According to HSE06 (partly with r2SCAN force constants) + T-matrix and Boltzmann transport, indium at a substitutional site in cubic diamond (carbon) (1 × 10^20 defects per cm^3, each with charge +1 and 2 unpaired electrons, no phonon scattering by free carriers) (remark: the same calculation in r2SCAN missed its lab check on dopants that give free carriers; leaves out scattering by the defect's spin or reorientation; rough, as its spin state depends on the k-points) has a lattice thermal conductivity at room temperature with a boundary scattering length of 20 nm of 59.0 W m⁻¹ K⁻¹, a lattice thermal conductivity at room temperature with a boundary scattering length of 100 nm of 142 W m⁻¹ K⁻¹ and a lattice thermal conductivity at room temperature with a boundary scattering length of 1000 nm of 232 W m⁻¹ K⁻¹.
According to optB86b-vdW, a bilayer of H-WSTe (Te-W-S from the bottom) on MoSe2 in AbA AbA stacking (stacking written from the bottom layer up, anion sites capitalized, lattice mismatch fully accommodated by strain) (remark: not checked against measurements; sensitive to the choice of valence shells) has an energy measured from that of the AbA BcB registry of 66.28 meV per unit cell and an interlayer spacing d (between the facing atomic planes) of 3.952 Å.
At the PBEsol on HSE06 geometries level, interstitial H (charge +1; at the interface at the C face (000-1) of 4H-SiC; nearest its centre are H at 0.0 Å, C at 1.1 Å and Si at 1.8 Å) in a stack of SiO2 on the polar faces of 4H-SiC (remark: atoms' shifts narrowly missed their lab check; one small model of the interface) shows a defect-induced initial-state C 1s CLS of a single atom at 1.1 Å from the centre of the defect of 1.65 eV, a defect-induced initial-state Si 2p CLS of a single atom at 1.8 Å from the centre of the defect of 1.26 eV, a defect-induced initial-state Si 2p CLS of a single atom at 2.0 Å from the centre of the defect of 0.99 eV, a defect-induced initial-state O 1s CLS of a single atom at 2.2 Å from the centre of the defect of 0.82 eV, a defect-induced initial-state C 1s CLS of a single atom at 2.4 Å from the centre of the defect of 0.73 eV and a defect-induced initial-state Si 2p CLS of a single atom at 2.5 Å from the centre of the defect of 0.63 eV.
At the GGA-PBEsol level, Sn at the coincidence interface of Mo(110) with TiN(001) (one solute atom per 0.84 nm², matched at 12:10 surface cells, rotated by 26.2°, TiN strained by -1.9% and -4.1%) (remark: the same calculation in r2SCAN missed its lab check; an idealized interface, with no sites tried inside the TiN; the fracture surfaces are metastable) shows a solute-induced change in the work of separation per solute atom in the Rice-Wang model, solute on the TiN side after fracture (negative = embrittling) of 0.92 eV.
At the r2SCAN + Boltzmann transport with a constant mean free path level, Tl (space group Fm-3m) (r2SCAN structure) (remark: this method missed its lab check; the lattice has imaginary phonons at 295 K in one or more functionals) shows an apparent carrier density 1/(e·abs(⟨RH⟩)) at 295 K of 6.78 ×10²² cm⁻³ and a μH(295 K) per nm of mean free path of 1.14 cm2/V·s.
According to HSE06+D3(BJ)//r2SCAN+rVV10, an adsorbed cobalt cluster of 6 atoms on clean monoclinic HfO2(-111) (no chemical reaction with the support) (remark: the same calculation in r2SCAN+rVV10 missed its lab check; the program warned about an electronic state; the flat form isn't level) has an energy of the heaped or upright form less the flat-lying form of 0.07 eV.
According to r2SCAN on HSE06 geometries, the complex formed by a nitrogen-on-oxygen substitution and a vacancy on the oxygen sublattice in argutite (germanium dioxide) (charge +2, spin 1/2, about C2v symmetry, nucleus: Ge with 5 O at 1.85 to 1.87 Å and 1 N at 2.11 Å, 2.11 Å from the atom with the most spin) (remark: the isotropic part lacks core polarization) has an a_iso(⁷³Ge) of 5.88 MHz and an anisotropic ⁷³Ge hyperfine coupling constant b (A∥ = a + 2b) of 0.33 MHz.
According to r²SCAN, wurtzite GaN with Sc on 66.7% of the cation sites (stress-free, one quasi-random Sc32Ga16N48 cell) (remark: not checked against measurements) has a piezoelectrically stiffened longitudinal sound velocity along the c axis of 7.21 km/s.
According to r²SCAN, a-InGaO_x (In:Ga = 2:1) (remark: a learned potential made the glass; not checked against measurements) has an average effective electron mass of 0.214 m₀.
At the r2SCAN molecular dynamics level, the recoil ejection of SiF3 from the surface of H-passivated Si0.5Ge0.5(100)-2×1 (one H on every dimer atom) after an uptake of 3.3 HF/nm² (one run with SiF3 recoiling as a unit at an initial 4.517 eV along the outward normal, bound to the surface by 1 Si–Ge bond, its Si starting 1.40 Å below the uppermost atom, 1.22 nm² supercell at 0 K) shows a restoring force on the SiF3 group at t = 16.3 fs of 1.73 eV/Å, a restoring force on the SiF3 group at t = 34.3 fs of 1.92 eV/Å, a restoring force on the SiF3 group at t = 55.3 fs of 1.77 eV/Å, a restoring force on the SiF3 group at t = 80.8 fs of 1.52 eV/Å, a restoring force on the SiF3 group at t = 115.3 fs of 0.94 eV/Å and a restoring force on the SiF3 group at t = 164.8 fs of 0.25 eV/Å.
According to r2SCAN+rVV10//rev-vdW-DF2, the surface reaction CH3CCH2* → CH3CCH* + H* on the Al-terminated γ-TiAl(110) surface (remark: not checked against measurements; the slab's lower magnetic state isn't used) has a surface reaction energy ΔE, each adsorbate in its own cell of -0.82 eV.
At the CCSD(T)//PBE0-D3(BJ) level, the gas-phase reaction WO2F2 + H2 → WO2HF + HF (remark: not checked against measurements) shows a reaction enthalpy change, ΔH_rxn (298 K) of 111.5 kJ/mol.